Simulation summary

At the r2SCAN+rVV10//rev-vdW-DF2 level, the reaction Ti(CH$_{3}$CH(CH$_{3}$)O)4* → Ti(CH$_{3}$CH(CH$_{3}$)O)3* + CH$_{3}$CH(CH$_{3}$)O* on Si-terminated C54-TiSi$_{2}$(111) precovered with 4.4 I per nm² (A = 1.82 nm²) (remark: the same calculation in rev-vdW-DF2 missed its lab check on clean surfaces' barriers; the surface itself rearranges; the layer rearranges into a higher form than its reference, and a lower one may exist; only an estimate, as no saddle converged) shows an activation barrier from the adsorbed reactant of 0.90 eV.
At the HSE06 on r2SCAN geometries level, a Ga atom (with a share of the trapped electrons; neighbours O at 1.86, 1.87 and 1.91 Å; nearest metal In at 2.64 Å; 2.58 Å from the defect) at an O vacancy holding one H (charge -1; as H on metal; the missing O was bonded to 1 In, 1 Ga and 1 Zn; nearest metals Zn at 1.7 Å, In at 2.0 Å, Ga at 2.6 Å, Ga at 3.4 Å and Ga at 3.6 Å) in amorphous InGaZnO$_{4}$ generated with a cooling rate of 3 K/ps (remark: such values missed their lab check; a learned potential made the glass; metals trap two of the electrons, and in HSE06 such forms are almost never as stable as charge +1) shows a quadrupole coupling C_Q of ⁷¹Ga of 30.0 MHz and a field-gradient asymmetry η of 0.09.
According to rev-vdW-DF2 on r2SCAN+rVV10 geometries, one N2 molecule in vitreous Nb$_{2}$O$_{5}$ (at one cell's bottleneck, in a ring of 5 Nb and 5 O atoms, centred 1.98 Å from the nearest atom of the undisturbed glass, closest contact N to O 2.29 Å) (remark: not checked against measurements; a learned potential made the glass; bonds of the glass change) has a barrier to permeation (highest point of the easiest path through the glass, relative to the free gas) of 2.63 eV and a barrier to diffusion (highest point of the easiest path through the glass, relative to the lowest site) of 2.43 eV.
At the transition-state theory with Eckart tunneling on CCSD(T)//ωB97X-D3(BJ) level, the gas-phase reaction InCl$_{2}$I + HI → InClI$_{2}$ + HCl (remark: the same calculation in ωB97M-V missed its lab check on rates; overstated, as the saddle lies below the reactants; its basis overbinds saddles with such heavy atoms, so the barrier is probably too low) shows a log10 of the rate constant in cm³ molecule⁻¹ s⁻¹ (100 °C, high-pressure limit) of -11.4, a log10 of the rate constant in cm³ molecule⁻¹ s⁻¹ (200 °C, high-pressure limit) of -11.8, a log10 of the rate constant in cm³ molecule⁻¹ s⁻¹ (300 °C, high-pressure limit) of -12.0 and a log10 of the rate constant in cm³ molecule⁻¹ s⁻¹ (400 °C, high-pressure limit) of -12.2.
According to r2SCAN, Cl_O in amorphous In-Ga-Zn-O (In:Ga:Zn = 1:1:2) (at an O site with original Zn–O bonds of 1.97 and 2.07 Å and In–O bonds of 2.13 and 2.29 Å) (remark: a learned potential made the glass; not checked against measurements; one site in one model) has a Fermi level, counted upwards from the conduction band minimum, at which the ion takes two electrons and parts into a neutral O vacancy and a distant ion (charge +1) of 0.81 eV.
According to PBEsol on HSE06 geometries, N on O's site next to Nb on Hf's site in monoclinic HfO2 [P21/c] (charge -1, spin 1/2, on the O site with 4 Hf at a mean 2.20 Å, about C1 symmetry, nucleus: O with 2 Hf at 2.01 to 2.14 Å and 1 Nb at 2.05 Å, 2.05 Å from the atom with the most spin) has an isotropic ¹⁷O hyperfine coupling a of 3.85 MHz, an axial ¹⁷O hyperfine coupling b (A∥ = a + 2b) of -3.84 MHz and a net spin on the atom (in its Voronoi cell) of 0.040 electrons.
At the r2SCAN+rVV10 level, ZrO$_{2}$ in the polar orthorhombic Pca2_1 structure with S substituted on 1.56% of the anion sites (unstrained Zr$_{32}$O$_{63}$S supercell) (remark: not checked against measurements) shows a lattice constant a of 5.288 Å, a lattice constant b of 5.079 Å and a lattice constant c of 5.090 Å.
At the r2SCAN with a full core hole level, an O atom (of a hydroxyl; neighbours Ga at 1.88 Å (which has 4 O), Zn at 1.94 Å (4 O); H at 0.981 Å; 0.98 Å from the defect) at interstitial H (charge +1; as a hydroxyl; nearest metals Zn at 2.3 Å, Zn at 2.3 Å, Ga at 2.4 Å, Zn at 2.5 Å and Ga at 3.0 Å) in amorphous Ga-Zn oxide (Ga:Zn = 1:1) (1 eV broadening, energy scale calibrated to ZnO's measured peak) (remark: not checked against measurements; a learned potential made the glass) shows a peak cross-section of the O K-edge absorption (1st of 2 peaks) of 1.48 Mb and a peak cross-section of the O K-edge absorption (2nd of 2 peaks) of 0.39 Mb.
According to transition-state theory on rev-vdW-DF2//r2SCAN+rVV10, the reaction N-Si(SiCl3)Cl2* + N2H4 → N-Si(SiCl3)Cl(NHNH2)* + HCl (co-reactant's ligand exchange; following N-H* + Si2Cl6 → N-Si(SiCl3)Cl2* + HCl; the grafted Si is bonded to one NH of the surface; SiCl3 = trichlorosilyl) on NH$_{2}$/NH-terminated β-Si$_{3}$N$_{4}$(0001) (6.0 NH$_{2}$ nm⁻², 6.0 NH nm⁻²) (surface supercell of 1.50 nm²) (remark: r2SCAN+rVV10 missed its lab check on barriers; a higher saddle may lie on the way; the products lie above the transition state) has a log10 of the rate of crossing the barrier in s⁻¹ (from the gas at 1 Torr, per free site, 100 °C) of -1.5, a log10 of the rate of crossing the barrier in s⁻¹ (from the gas at 1 Torr, per free site, 200 °C) of -0.8, a log10 of the rate of crossing the barrier in s⁻¹ (from the gas at 1 Torr, per free site, 300 °C) of -0.3, a log10 of the rate of crossing the barrier in s⁻¹ (from the gas at 1 Torr, per free site, 400 °C) of 0.0, a log10 of the rate constant of crossing the barrier in s⁻¹ (from the adsorbed state, 100 °C) of 2.5 and a log10 of the rate constant of crossing the barrier in s⁻¹ (from the adsorbed state, 200 °C) of 5.0.
According to ωB97M-V/SMD//B3LYP-D4, the aqueous-phase hydrolysis of the Si-N linkage by water in the SiF$_{3}$-N(CH$_{3}$)$_{2}$ cluster representing SiCN (pure water, 3 explicit water molecules added, via the associative pathway) (remark: this method missed its lab check; in ωB97M-V/SMD it lies below a neighboring minimum, so is no barrier from that side; a structure keeps a stray imaginary mode) has a Gibbs energy of the second transition state relative to the separated reactants (H transfer, 25 °C) of 28.9 kJ/mol.
According to r2SCAN+rVV10//rev-vdW-DF2, HCHO* dissociating to HCO* + H* on Rh(111) at 2.5 Me-amd/nm² (1.57 nm² cell, Me-amd: N,N'-dimethylacetamidinate) (remark: the same calculation in rev-vdW-DF2 missed its lab check on clean surfaces' barriers; any barrier to entering the layer is left out; the slab's lower magnetic state isn't used) has an energy of the transition state relative to the gas-phase reactant of -1.40 eV.
According to RPBE on r2SCAN geometries, vacancy-assisted Pd migration in niobium disilicide [P6$_{2}$22, #180] (replacing silicon, with a silicon-site vacancy as its partner) (remark: not checked against measurements) has a solute-vacancy binding energy (positive if they attract) of 0.32 eV.
At the transition-state theory on HSE06//r2SCAN+rVV10 with r2SCAN+rVV10's prefactor level, a single P adatom on clean AlN(10$\bar{1}$0) (remark: the same calculation in r2SCAN+rVV10 missed its lab check on barriers; assumes that the spin changes freely along the path) shows a rate per path of hopping in the easiest direction (25 °C) of 1e-11 s⁻¹, a rate per path of hopping in the easiest direction (100 °C) of 6.3e-07 s⁻¹, a rate per path of hopping in the easiest direction (250 °C) of 0.18 s⁻¹ and a rate per path of hopping in the easiest direction (400 °C) of 190 s⁻¹.
According to r2SCAN, a Ga atom (neighbours O at 1.87, 1.92, 2.02 and 2.12 Å; H at 1.63 Å; nearest metal In at 3.02 Å; 1.63 Å from the defect) at an O vacancy holding one H (charge +1; as H on metal; the missing O was bonded to 1 In and 2 Ga; nearest metals Ga at 1.6 Å, In at 2.5 Å, Ga at 2.8 Å, Ga at 2.8 Å and In at 3.2 Å) in amorphous 2:3:1 indium-gallium-zinc oxide (remark: not checked against measurements; a learned potential made the glass; includes a lasting rearrangement of the glass; without the cell's charged background, about 0.2 eV higher per unit of positive charge; with the core hole its sign may differ) has an initial-state Ga 1s binding-energy shift (relative to its element's mean in the defect-free film) of 0.30 eV and an initial-state Ga 1s binding-energy shift (relative to the same atom without the defect) of 0.31 eV.
At the r2SCAN level, an In atom (neighbours O at 2.07, 2.12, 2.15 and 2.18 Å; H at 1.84 Å; nearest metal Zn at 3.23 Å; 1.84 Å from the defect) at an O vacancy holding two H (charge 0; as two H on metals; the missing O was bonded to 3 In and 1 Zn; nearest metals In at 2.0 Å, In at 2.1 Å, In at 2.4 Å, Zn at 2.7 Å and In at 3.3 Å) in amorphous oxide of In and Zn in the atomic ratio 2:1 (remark: such values missed their lab check, which had only other elements; a learned potential made the glass) shows a quadrupole coupling C_Q of ¹¹⁵In of -65 MHz and a field-gradient asymmetry η of 0.55.
At the HISS + one-dimensional multiphonon theory with HSE06 coupling level, a Fe interstitial defect in α-aluminum oxide [R$\bar{3}$c, #167] (overall spin moment 1 μB when the defect charge is -1, 2 μB when it is -2) (remark: one charge is never the lowest (negative U); the spin is unsure; a lower electronic state was found; the carrier changes its orbital on the way; one vibration describes it poorly; such values missed their lab check badly, and real capture can be far faster) shows a direct multiphonon capture cross-section at 300 K (electron capture at charge -1) of 7.4e-21 cm².
At the HISS level, N incorporated on the O sublattice in anatase titanium dioxide (total magnetization (μB): 2 for q = +3, 1 for q = +2, metastable minimum for q = +2) (remark: one charge is never the lowest (negative U); the host also self-traps holes; such values missed their lab check) shows a vertical emission energy if radiative (hole capture at charge +2) of 1.07 eV and a vertical photoionization energy (hole release from charge +3) of 4.21 eV.
According to a collision-limit estimate on PBE0-D3(BJ), the gas-phase reaction Mo(CO)5(PH3) → Mo(CO)4(PH3) + CO (remark: not checked against measurements) has a log10 of an upper bound on the high-pressure rate constant in s⁻¹ (200 °C) of -1.0, a log10 of an upper bound on the high-pressure rate constant in s⁻¹ (300 °C) of 2.4 and a log10 of an upper bound on the high-pressure rate constant in s⁻¹ (400 °C) of 4.7.
According to r2SCAN ΔSCF on r2SCAN+rVV10 geometries, an O atom (in CHO2; bonded to C, and to Y of the surface) of reacted HCOOH (split into CHO2 (on Y) and H (on O)) on fluorinated bixbyite Y2O3(111), with 3.1 bridging F per nm² (coverage 0.52 per nm²) (remark: not checked against measurements; other products may be lower) has a core-level O 1s binding-energy shift (relative to O bonded to C in gaseous HCOOH) of -1.84 eV, an initial-state part of the O 1s shift (relative to O bonded to C in gaseous HCOOH) of -0.08 eV and a final-state (screening) part of the O 1s shift (relative to O bonded to C in gaseous HCOOH) of -1.76 eV.
At the r2SCAN+rVV10//rev-vdW-DF2 level, N$_{2}$O on the (111) face of iridium precovered by N,N′-dimethylacetamidinate at 2.5 per nm² (1.61 nm² cell, Me-amd: N,N'-dimethylacetamidinate) (remark: the same calculation in rev-vdW-DF2 missed its lab check on clean surfaces; the clean surface's cell may differ in width) shows a change in adsorption energy from the clean surface (positive if weaker) of -0.50 eV.
According to ωB97M-V/C-PCM//B3LYP-D4, the aqueous cleavage of the Si-O bond of Si(OH)2-O in the ring Si(OH)2O(SiH2O)3 (a cluster model of SiO2) by H2PO4⁻ (3 further explicit waters, etchant at 1 mol/L, an alternative to the lowest path found, associative path) (remark: this method missed its lab check) has a Gibbs energy barrier at 25 °C (largest rise from the reactants or any minimum reached first) of 71.3 kJ/mol.
According to PBE0-D3(BJ) on r2SCAN+rVV10 geometries, the reaction Si-O + CH3OH → Si-OCH3 + H-O of one molecule with one Si-O bond in OSG (SiCOH) with a Si-CH$_{2}$-Si to Si-O-Si ratio of 1:3 (Si$_{32}$C$_{16}$O$_{48}$H$_{32}$ cell) (mean value for 3 representative bonds) (remark: the same calculation in r2SCAN+rVV10 missed its lab check on reaction energies; the glass is a bond-switching model) has a reaction energy (from the free gas and the empty glass, negative if favourable) of 1.18 eV.
According to RPBE at r2SCAN's lattice, a complex of an O interstitial defect and B incorporated on the Si sublattice in zinc-blende SiGe (an ordered alloy, charge -1, C1 but nearly Cs symmetry, local vibrational mode: the 2nd highest of 6, mainly a stretch of Ge-B) (remark: the structure may be metastable in r2SCAN) has a harmonic wavenumber (64-site cell, one k-point) of 605 cm-1.
According to RPBE, diffusion of the interstitial H along the coincidence interface of Al3Sc(111) with N-terminated TiN(111) (1:4 coincidence cell, rotation angle 0°, TiN strained by -3.4% and -3.4%) (remark: the same calculation in r2SCAN missed its lab check; an idealized interface) has a segregation energy from the same defect in bulk Al3Sc (negative if bound) of -0.78 eV.
According to ωB97X-D3(BJ), the gas-phase ligand exchange Rh(Me-amd)(CO)2 + AlCl3 → RhCl(CO)2 + Al(Me-amd)Cl2 (Me-amd: N,N'-dimethylacetamidinate) has a Rh-N distance (reacting bond in the first reactant) of 2.07 Å, a Rh-N Mayer bond order (reacting bond in the first reactant) of 0.93, a Hirshfeld charge on the Rh in the first reactant of 0.22 e, a Al-Cl distance (reacting bond in the second reactant) of 2.07 Å, a Al-Cl Mayer bond order (reacting bond in the second reactant) of 1.27 and a Hirshfeld charge on the Al in the second reactant of 0.54 e.
At the PBE0-D3(BJ) on r2SCAN+rVV10 geometries level, the reaction Si-N + H2S → Si-SH + H-N of one molecule with one Si-N bond in vitreous Si$_{2}$N$_{2}$O (one typical site, r(Si–N) = 1.73 Å, CN of attacked Si = 1 O + 3 N, CN of leaving N = 3 Si, θ(Si–N–Si) = 108°, 111° from the reacting bond) (remark: a learned potential made the glass; the attacked bond doesn't fully break) shows a calculated gap of the cell at Γ (at the transition state) of 4.88 eV and a calculated gap of the cell at Γ (in the product) of 4.84 eV.
According to rev-vdW-DF2//r2SCAN+rVV10, the reaction Sc* + 3 F* + 2 H(Me2amd)(g) → Sc vacancy + ScF(Me2amd)2(g) + 2 HF(g) (Me2amd = N,N'-dimethylacetamidinate) at a top Sc atom (originally bonded to 6 F) on six-coordinated surface site of ScF$_{3}$(100) (cell area 1.62 nm²) (remark: r2SCAN+rVV10 missed its lab check on which materials etch; includes a rearrangement of the surface; the vacancy's form may be peculiar to r2SCAN+rVV10) has an overall reaction energy per atom removed of 4.83 eV.
At the ωB97M-V//ωB97X-D3(BJ) level, the gas-phase dissociative ionization e⁻ + GaCl2(hfac) → GaCl(hfac) + Cl⁺ + 2 e⁻ (hfac: hexafluoroacetylacetonato) (remark: not checked against measurements) shows a thermochemical threshold energy at 0 K of 17.37 eV.
At the harmonic transition-state theory on optB88-vdW//rev-vdW-DF2 level, the reaction Ru(hfac)2(CO)2* → Ru(CF3C(O)CC(CF3)O)(hfac)(CO)2* + H* on Ru(0001) precovered with 23.9 B per nm² (1.59 nm² cell, hfac: hexafluoroacetylacetonate) (remark: the same calculation in rev-vdW-DF2 missed its lab check on clean surfaces' barriers; the barrier may be too high, as the path starts above the reactants' lowest state; the search may have missed a lower arrangement of the layer; may be too fast, as any rise to the separated fragments isn't counted) shows a log10 of the forward rate constant in s⁻¹ (200 °C) of -0.1, a log10 of the forward rate constant in s⁻¹ (300 °C) of 2.2, a log10 of the forward rate constant in s⁻¹ (400 °C) of 3.8 and a log10 of the reaction probability per collision from the gas (300 °C) of -6.2.
At the PBEsol (partly with r2SCAN force constants) + T-matrix and Boltzmann transport level, an As interstitial defect in α-beryllium oxide (1E20 defects/cc, defect charge +3, free-carrier scattering off) (remark: the same calculation in r2SCAN missed its lab check on dopants that give free carriers; the defect's scattering is probably a little low) shows a mean phonon-defect scattering rate from the force-constant change alone (3 THz) of 4.2 ns⁻¹, a mean phonon-defect scattering rate from the force-constant change alone (4 THz) of 26 ns⁻¹, a mean phonon-defect scattering rate from the force-constant change alone (6 THz) of 140 ns⁻¹, a mean phonon-defect scattering rate from the force-constant change alone (8 THz) of 260 ns⁻¹, a mean phonon-defect scattering rate from the force-constant change alone (12 THz) of 250 ns⁻¹ and a mean phonon-defect scattering rate from the force-constant change alone (16 THz) of 290 ns⁻¹.
According to r2SCAN, an O atom (bonded to 1 Al at 1.77 Å, 1 Hf at 1.99 Å and 1 Ti at 2.04 Å; bonded to the added Al; 2.0 Å into the monoclinic HfO2(010) from the electrode's outer plane) at Al on Hf's site (3.3 Å into the monoclinic HfO2(010) from the electrode's outer plane) in a stack of monoclinic HfO2(010) between TiN(001) electrodes (remark: one small model of the interface; the stack has a lower, rebuilt form) has a Bader charge of O (ground state) of -1.44 e and a gain of electrons on the atom with a core hole (in the bands within about 1 eV of the Fermi level) of 0.00.
At the PBEsol ΔSCF on r2SCAN+rVV10 geometries level, a surface Ga atom (bonded to 3 O, and to S of the adsorbate; 0.1 Å below the adsorbate-free surface's top heavy atom) beside intact adsorbed EtSH on bare β-Ga2O3(010) (coverage 0.73 per nm²) (remark: its lab check passed, but had no case like this; the surface is metastable, as it has a lower form; at best metastable, as a reacted form is lower) shows a core-level Ga 2p3/2 binding-energy shift (relative to the substrate's own line) of -0.12 eV.